Computed values

1. InGa₃Al₂N₆ [C222]: PET-OMAD-S+D3(BJ) (machine-learned potential) compression modulus 184 GPa
2. RbSnP [R3m]: MACE-MPA-0 (machine-learned potential) compression modulus 32 GPa
3. Ni2Zn2Ge [P-3m1]: PBEsol compression modulus 141 GPa
4. Hf₄N₄AtBr₃ [Fmm2]: HSE06+D3(BJ) compression modulus 48 GPa
5. RbLiHgSe2 [I-4m2]: PBEsol compression modulus 25 GPa
6. BaSrB₂O₅ [P1]: PBEsol compression modulus 70 GPa
7. Ga₂AlBN₄ [P4̄2m]: r2SCAN compression modulus 234 GPa
8. Sr₂AuZn [Amm2]: PBEsol compression modulus 34 GPa